Computed values

the transition state of the gas-phase ligand exchange Ir(acac)3 + BH3 → IrH(acac)2 + BH2OC(CH3)(CHC(CH3)(O)), singlet path, step 1 of 2; acac: acetylacetonate by ωB97X-D3(BJ) → Ir-O bond length (bond that breaks during the reaction) 2.06 Å, MBO of the Ir–O bond that breaks in the reaction 0.55, B-H bond length (bond that breaks during the reaction) 1.23 Å, MBO of the B–H bond that breaks in the reaction 0.83, separation of the iridium and hydrogen atoms between which the reaction forms a bond 2.28 Å, iridium-hydrogen bond order from Mayer analysis for the bond that the reaction forms 0.14
the gas-phase silylation Ir(hfac)(CO)2 + SiH4 → Ir(SiH3)(CO)2 + Hhfac, Hhfac: hexafluoroacetylacetone (enol), hfac: hexafluoroacetylacetonate by ωB97X-D3(BJ) → d(Ir-O) for the reacting bond of reactant 1 2.05 Å, Mayer bond order of the reacting Ir-O bond in the first reactant 0.88, Ir partial charge in the first reactant (Hirshfeld scheme) 0.10 e, length of the reacting H–Si bond in the second reactant 1.48 Å, MBO of the reacting H–Si bond in reactant 2 0.96